Simulation summary

Calculations on trigonal barium iridium oxide Ba<sub>4</sub>Ir<sub>2</sub>O<sub>9</sub> (P-3m1) with r²SCAN (remark: may be too low, without LO-TO splitting) yield a highest phonon frequency of 755 cm-1.
With r2SCAN+U, we obtain for monoclinic Ni<sub>2</sub>O(SO<sub>4</sub>) (C2/m) a highest phonon frequency of 1301 cm-1, a highest longitudinal phonon frequency at gamma of 1298 cm-1, a mean phonon frequency of 456 cm-1, a Debye temperature of the mean phonon frequency of 876 K, a widest phonon gap of 284 cm-1 and a zero point energy of 84.9 meV/atom.
Calculations on rhombohedral yttrium bismuth iron oxide YBiFe<sub>2</sub>O<sub>6</sub> (R3) with r2SCAN+U yield a highest phonon frequency of 661 cm-1, a highest longitudinal phonon frequency at gamma of 661 cm-1, a mean phonon frequency of 311 cm-1, a Debye temperature of the mean phonon frequency of 597 K, a widest phonon gap of 34 cm-1 and a zero point energy of 57.9 meV/atom.
Calculations on monoclinic AgBi<sub>2</sub>S<sub>3</sub>Cl (P2<sub>1</sub>/m) with r²SCAN yield a highest phonon frequency of 307 cm-1, a highest longitudinal phonon frequency at gamma of 307 cm-1, a mean phonon frequency of 136 cm-1, a Debye temperature of the mean phonon frequency of 261 K, a widest phonon gap of 0 cm-1 and a zero point energy of 25.3 meV/atom.